MACE-MPA-0 (machine-learned potential) gives MoCoNi (P3m1) a heat of formation of 0.20 eV/atom.

DFT (LDA) gives SnSe5 (C2/m) (remark: doubtful: the gap is so narrow that the bands may be inverted) an electron band mass of 0.29 m_e.